First-principles data

r²SCAN gives ZrSi2O6 (space group C222) (remark: doubtful: it includes the strain energy of another functional's geometry) a ΔHf of -3.17 eV atom⁻¹. rSCAN predicts that Co5Pt3Ni2 (space group P4/mmm) (remark: doubtful: it includes the strain energy of another functional's geometry) has a ΔHf of -0.03 eV atom⁻¹. MACE-MPA-0 (machine-learned potential) gives Mo2Cr (space group P-3m1) a ΔHf of 0.42 eV atom⁻¹. r²SCAN predicts that ordered Mo0.5W0.5Co3 (space group P-6m2) (remark: doubtful: it includes the strain energy of another functional's geometry) has a ΔHf of 0.10 eV atom⁻¹. GGA-PBEsol predicts that Na2Ni2CS (space group P4mm) has a ΔHf of -0.06 eV atom⁻¹. PBE+U predicts that Li2Ti2VO7 (space group P21/m) has a ΔHf of -2.98 eV atom⁻¹. DFT-LDA predicts that MnCoB2 (space group P21/m) (remark: doubtful: it includes the strain energy of another functional's geometry) has a ΔHf of -0.49 eV atom⁻¹. GGA-PBEsol predicts that AuCdGe8 (space group Cmmm) has a ΔHf of 0.16 eV atom⁻¹. MS2 gives LuY2N3 (space group P-3m1) (remark: doubtful: it includes the strain energy of another functional's geometry) a ΔHf of -1.89 eV atom⁻¹. PET-OMat-S (machine-learned potential) predicts that ordered Sn0.5Ge0.25Si0.25 (space group Pmm2) has a ΔHf of 0.12 eV atom⁻¹. TPSS predicts that Ga2S2Te (space group I41md) has a ΔHf of -0.59 eV atom⁻¹. GGA-PBE gives BeHg2Cd2Te5 (space group R3m) a ΔHf of -0.25 eV atom⁻¹. GGA-PBE gives In3N2As (space group I-4m2) a ΔHf of 0.16 eV atom⁻¹. GGA-PBEsol predicts that ZrSi3O8 (space group Immm) has a ΔHf of -2.81 eV atom⁻¹. DFT-LDA predicts that AlB2As3 (space group Cmcm) (remark: doubtful: it includes the strain energy of another functional's geometry) has a ΔHf of 0.45 eV atom⁻¹. PET-MAD-S 1.6 (machine-learned potential) gives In2Ga3BSb6 (space group P3m1) a ΔHf of -0.02 eV atom⁻¹. PET-OMat-S (machine-learned potential) gives SiGe5Sb8 (space group Pm) a ΔHf of 0.25 eV atom⁻¹. DFT-LDA predicts that Mn7FeNi8 (space group Fmmm) (remark: doubtful: it includes the strain energy of another functional's geometry) has a ΔHf of 0.23 eV atom⁻¹. DFT-LDA gives CsW3O9 (space group P6/mmm) (remark: doubtful: it includes the strain energy of another functional's geometry) a ΔHf of -2.65 eV atom⁻¹. GGA-PBE predicts that ordered InP0.5As0.5 (space group R3m) has a ΔHf of -0.24 eV atom⁻¹. r2SCAN+SOC gives MgCdHgSe3 (space group P3m1) a ΔHf of -0.83 eV atom⁻¹. revPBE gives WTiO4 (space group Cmmm) a ΔHf of -2.38 eV atom⁻¹. DFT-LDA predicts that AgLi3 (space group P63/mmc) (remark: doubtful: it includes the strain energy of another functional's geometry) has a ΔHf of -0.13 eV atom⁻¹. GGA-PBEsol predicts that rutile ruthenium dioxide has a ΔHf of -1.16 eV atom⁻¹. In the lab, it shows a formation enthalpy of -72.8 kcal/mol (298 K). TPSS gives BiRuO3 (space group R3m) (remark: doubtful: it includes the strain energy of another functional's geometry) a ΔHf of -0.88 eV atom⁻¹. PET-OMat-S (machine-learned potential) predicts that Ir2Cu (space group I4/mcm) has a ΔHf of 0.40 eV atom⁻¹. r2SCAN+D3(BJ) gives 3C-silicon carbide a ΔHf of -0.38 eV atom⁻¹. As measured, SiC (F-43m) has a formation enthalpy of -65.3 kJ/mol (cubic, beta, 298.15 K). GGA-PBE predicts that CrFePtNi (space group P4mm) has a ΔHf of -0.05 eV atom⁻¹. DFT-LDA predicts that ordered PbHf0.5Ti0.5O3 (space group P4mm) (remark: doubtful: it includes the strain energy of another functional's geometry) has a ΔHf of -2.76 eV atom⁻¹. GGA-PBEsol gives a sheet of NbSn2STe4Se a ΔHf of -0.27 eV atom⁻¹. RPBE gives ScInAlN3 (space group Cm) (remark: doubtful: it includes the strain energy of another functional's geometry) a ΔHf of -0.79 eV atom⁻¹. PBE+U gives KCr4Ni3O12 (space group Im-3) a ΔHf of -1.67 eV atom⁻¹.